Computed values

| Formula | Case | Functional | Result |
|---|---|---|---|
| entrance-channel complex of the protolysis SnCl4(g) + (CH3)2NNH2(g) → Sn(CH3N(CH3)NH)Cl3(g) + HCl(g) | S = 0 | ωB97X-D3(BJ) | Sn–Cl distance (bond broken in the reaction) 2.33 Å; Mayer bond order of the reaction's scissile Sn–Cl bond 0.91; H–N distance (bond broken in the reaction) 1.02 Å; Mayer bond order of the reaction's scissile H–N bond 0.97; Sn–N separation for the bond created by the reaction 2.34 Å; bond order (Mayer) of the Sn–N bond formed on going from reactants to products 0.51 |
| the transition state of the gas-phase protolysis SnClF + HF → SnF2 + HCl | singlet path | ωB97X-D3(BJ) | distance between the Sn and Cl atoms of the bond being broken 2.74 Å; Sn–Cl Mayer BO (bond being broken) 0.42; distance between the H and F atoms of the bond being broken 1.36 Å; H–F Mayer BO (bond being broken) 0.24; r(Sn–F) for the bond being formed 2.08 Å; MBO of the forming Sn–F bond 0.53 |